Computed values

r2SCAN+rVV10 predicts that Cl adsorbed on clean Mo(110), coverage 10.7 nm⁻² (A = 0.84 nm² per surface cell) has an avg. Bader partial charge, added Cl on 3 Mo of -0.54 e and a mean Cl-Mo bond distance for added Cl coordinated to 3 Mo of 2.483 angstrom.
r2SCAN+rVV10 predicts that (0001)-oriented α-Al2O3 with 10.2 HF/nm² adsorbed on a previously adsorbate-free surface (A = 1.37 nm² per surface cell) (remark: a rebuilt layer, which a real surface needn't reach) has an avg. Bader partial charge, added F on 2 Al of -0.90 e and a mean F-Al bond distance for added F coordinated to 2 Al of 1.831 angstrom.
r2SCAN+rVV10 gives rearranged NH2/NH-terminated amorphous Si3N4 after adsorption of 5.2 HF/nm² (A = 1.16 nm² per surface cell) (remark: a rebuilt layer, which a real surface needn't reach; one patch of a glass that a learned potential made) an avg. Bader partial charge, added H on 1 N of 0.40 e and a mean H-N bond distance for added H coordinated to 1 N of 1.012 angstrom.
r2SCAN+rVV10 predicts that a restructured bare (001) surface of monoclinic HfO2 following uptake of 5.7 HBr per nm² (A = 1.05 nm² per surface cell) (remark: a rebuilt layer, which a real surface needn't reach) has an avg. Bader partial charge, added Br on 2 Hf of -0.66 e and a mean Br-Hf bond distance for added Br coordinated to 2 Hf of 2.856 angstrom.